compound & space group & system & functional & remark & result \\
\hline
AgCuAlGaSe2Te2 & C2 & 1 + 1 superlattice & mBJ & doubtful & directionally averaged hole effective mass (harmonic mean) 0.439 m_0 \\
SrCaAg2AsP & P3m1 & 1 + 1 superlattice & TASK & - & directionally averaged hole effective mass (harmonic mean) 0.118 m_0 \\
Sr2H2O2ClBr & P3m1 & - & r2SCAN meta-GGA & - & directionally averaged hole effective mass (harmonic mean) 1.455 m_0; median ħω of optical transitions 10.11 eV \\
CuCNSe & R3m & - & HSE06 hybrid DFT & - & directionally averaged hole effective mass (harmonic mean) 0.534 m_0 \\
beta-cristobalite SiO$_{2}$ & I$\bar{4}$2d & - & MS0 & - & directionally averaged hole effective mass (harmonic mean) 2.640 m_0 \\
BiNbO4 & Cmc21 & - & MS0 & - & directionally averaged hole effective mass (harmonic mean) 1.463 m_0; median ħω of optical transitions 5.973 eV \\
trigonal Pb$_{2}$H$_{2}$O$_{2}$ClBr & P3m1 & - & TASK & - & directionally averaged hole effective mass (harmonic mean) 1.929 m_0; median ħω of optical transitions 7.904 eV \\
monoclinic Mg$_{2}$SnGeO$_{6}$ & C2/m & 1 + 1 superlattice & DFT (PBEsol) & doubtful & directionally averaged hole effective mass (harmonic mean) 1.956 m_0 \\
trigonal Na$_{2}$SrSeS & P3m1 & 1 + 1 superlattice & WC & - & directionally averaged hole effective mass (harmonic mean) 0.806 m_0 \\
hexagonal BiInO$_{3}$ (bismuth indium oxide) & P6$_{3}$/mmc & - & TASK & - & directionally averaged hole effective mass (harmonic mean) 1.336 m_0 \\
Pb2CdHgS3Se & R3m & 1 + 1 superlattice & MS1 & - & directionally averaged hole effective mass (harmonic mean) 0.445 m_0 \\
triclinic Cu$_2$ScLaCa$_2$Se$_6$ & No. 2 & 2 + 2 superlattice & DFT (PBEsol) & doubtful & directionally averaged hole effective mass (harmonic mean) 0.767 m_0 \\
monoclinic Ba$_{2}$SrMgS$_{4}$ (barium strontium magnesium sulfide) & P2/m & - & HSE06 hybrid DFT & - & directionally averaged hole effective mass (harmonic mean) 0.568 m_0 \\
rhombohedral RbAlAsH & R3m & - & DFT (PBEsol) & doubtful & directionally averaged hole effective mass (harmonic mean) 0.523 m_0 \\
tetragonal In$_{3}$P$_{2}$As & I$\bar{4}$m2 & - & DFT (PBEsol) & doubtful: the gap is so narrow that the bands may be inverted & directionally averaged hole effective mass (harmonic mean) 0.051 m_0 \\
monoclinic Al$_{2}$SeSBr$_{2}$ & Pm & - & rev-vdW-DF2 & doubtful & directionally averaged hole effective mass (harmonic mean) 0.978 m_0 \\